Calculated properties

| Compound | Space group | Functional | Electron density-of-states effective mass [m₀] | Conduction-band effective DOS at 300 K [cm⁻³] | Energy separation to the next conduction band of the same spin [eV] | Opposite-spin CB edge relative to the overall CB minimum [eV] | Hole effective mass mh* [m₀] | Valence band DOS mass [m₀] |
|---|---|---|---|---|---|---|---|---|
| triclinic AgNi2F6 | P-1, #2 | r2SCAN+U | 2.3 | 8.6e+19 | 0.17 | 0.25 | 5.7 | 3.4 |